Calculated properties

Q: What does r2SCAN give for substitutional C on the O site in alpha-Al<sub>2</sub>O<sub>3</sub> (charge -2, atom: O with 3 Al at 1.77 to 1.85 Å, 2.1 Å from the defect)?
A: The ground-state Bader charge of O is -1.65 e and the Bader charge difference Δq of O (defective minus pristine crystal) is 0.02 e.

Task: estimate the r2SCAN on r2SCAN+rVV10 geometries result for an O atom (in C3H9AlNO; bonded to C and Al; accepting an H bond from O) of the adsorbed product of the step O-AlMe(OiPr)* + NH3 → O-Al(NH2)(OiPr)* + CH4 (earlier: AlMe2(OiPr) monomer binds at O-H and loses Me as CH4) on SiO<sub>2</sub>(101) (α-cristobalite, single SiOH: 4.9 nm⁻²) (coverage = 0.61/nm2) (remark: the product may have lower forms).
Answer: ground-state Bader charge of O -1.38 e, O Bader charge (core-hole state, incl. hole charge) -0.78 e and Bader electron gain ΔN of the adsorbate in response to core ionization (overestimates the transferred charge) 0.12

Q: What does r2SCAN on r2SCAN+rVV10 geometries give for a surface O atom (bonded to H and 3 Hf; donating an H bond to O; 1.5 Å below the adsorbate-free surface's top heavy atom) beside reacted HCOOH (split into CHO2 (on Hf) and H (on O)) on hydroxylated monoclinic HfO2(-111), with 2.3 terminal OH, 2.3 bridging OH and 2.3 H2O per nm² (coverage 0.76 per nm²) (remark: other products may be lower)?
A: The ground-state Bader charge of O is -1.40 e and the O Bader charge (core-hole state, incl. hole charge) is -0.88 e.